With r2SCAN+rVV10, we obtain for NH4AgWS4 (#82) a N NQCC (absolute value) of 0.0061 MHz, a highest-frequency N NQR line of 0.0046 MHz, an electric field gradient Vzz at H of 3.05 ×10²¹ V/m², a quadrupole asymmetry parameter for hydrogen of 0.01, a H NQCC (absolute value) of 0.211 MHz and a highest-frequency H NQR line of 0.159 MHz.

With r2SCAN, we obtain for Fe3Ga2 (#166) an avg. Bader charge (Fe) of -0.02 e and an avg. Bader charge (Ga) of 0.04 e.